Calculations on the gas-phase reaction BH3(PH3) → BH3 + PH3 with a collision-limit estimate on r²SCAN-D4//PBE0-D3(BJ) (remark: not checked against measurements) yield a common logarithm of an upper bound on the high-pressure-limit rate constant in s⁻¹ at 200 °C of 4.5, a common logarithm of an upper bound on the high-pressure-limit rate constant in s⁻¹ at 300 °C of 6.7 and a common logarithm of an upper bound on the high-pressure-limit rate constant in s⁻¹ at 400 °C of 8.2.